Mg$_2$SiO$_4$ in No. 164, H$_{\mathrm{i}}$, at the allowed chemical potentials that minimize its formation energy / r2SCAN with HSE06 band edges / formation energy with the Fermi level at midgap 1.58 eV